Computed values

crystal  symmetry  functional  result
Ga2CuO4  No. 141  r2SCAN  single-crystal elastic constant C11 333 GPa; single-crystal elastic constant C12 131 GPa; single-crystal elastic constant C13 148 GPa; single-crystal elastic constant C33 202 GPa; single-crystal elastic constant C44 80.5 GPa; single-crystal elastic constant C66 73.6 GPa
PdTi2N  No. 160  r2SCAN  average Bader volume of Ti 9.6 Å³; average Bader volume of Pd 20.5 Å³; average Bader volume of N 11.0 Å³